FeOCl-type TiNBr, ε_biax = +0.75% in the (001) plane
functional: PBE+D3(BJ)
calculated band-gap energy: 0.55 eV

Co3PtNiSi5 (P4mm, #99)
functional: DFT-PBEsol
calculated band-gap energy: 0.00 eV

SnGeSb4Se8 (Cm, #8), uniaxial [100] strain of +1.5%
functional: HSE06@PBE
calculated band-gap energy: 0.34 eV

K3Ta2NbO9 (P-3m1, #164)
functional: DFT-PBE
calculated band-gap energy: 1.87 eV

La2Si2O7 (Fd-3m, #227), uniaxial [001] strain of -1.6%
functional: DFT-HSE06
calculated band-gap energy: 5.50 eV

MoSO6 (Pmn21, #31), pressurized to 0.5 GPa
functional: rev-vdW-DF2
calculated band-gap energy: 0.00 eV

YAlN2 (C2, #5)
functional: DFT-PBEsol
calculated band-gap energy: 1.85 eV

La2MnAlO6 (C2/m, #12)
functional: DFT (LDA)
calculated band-gap energy: 0.00 eV

AlBNP (P-6m2, #187), ε_biax = +1.5% in the (0001) plane
functional: HSE06@PBE
calculated band-gap energy: 1.27 eV

ZrHfO4 (P-4m2), at 6 GPa
functional: LDA (VWN)
calculated band-gap energy: 4.15 eV

PdHg2Zn (Pmm2), -1.5% biaxial strain in the (001) plane
functional: optB88-vdW
calculated band-gap energy: 0.00 eV

ZrPtSi (Pnma), +1.8% shear strain between [001] and [010]
functional: DFT-HSE06
calculated band-gap energy: 0.00 eV

NaAsSeTe (R3m, #160), same cell size and shape as NaSbSeTe
functional: HSE06@PBE
calculated band-gap energy: 1.01 eV

Sc4CuAgAl2 (P4/mmm, #123), ε_biax = +1% in the (001) plane
functional: DFT (LDA)
calculated band-gap energy: 0.00 eV

LaLuO2S (P3m1, #156), +1.5% (0001) biaxial strain, out-of-plane dimension fixed
functional: PBE0@PBE
calculated band-gap energy: 4.73 eV

TiV2 (Fd-3m)
functional: DFT-r2SCAN
calculated band-gap energy: 0.00 eV

TiZrC2 (R-3m)
functional: DFT-r2SCAN
calculated band-gap energy: 0.00 eV

LaHg5 (P6/mmm, #191)
functional: DFT-PBE
calculated band-gap energy: 0.00 eV

InAlSb2 (P3m1, #156), uniaxial [11-20] strain of +1%
functional: DFT (LDA)
calculated band-gap energy: 0.45 eV

Zn3Bi2S2Cl8 (C2/m, #12)
functional: PBE+D3(BJ)
calculated band-gap energy: 2.70 eV

AlAs, uniaxial strain ∥ [001]: +2.4%, transverse dimensions constant
functional: PBE+D3(BJ)
calculated band-gap energy: 1.60 eV
experiment: unstrained AlAs (F-43m): band gap 2.23 eV

ScHO2 (R-3m, #166)
functional: GW (G0W0@PBE)
calculated band-gap energy: 6.33 eV

ScBa2BiO6 (P4/mmm, #123), ε_biax = +1.5% in the (001) plane
functional: DFT-PBEsol
calculated band-gap energy: 0.00 eV

VWN2 (Pmn21, #31), ε_biax = +4.5% in the (001) plane
functional: DFT-PBEsol
calculated band-gap energy: 0.00 eV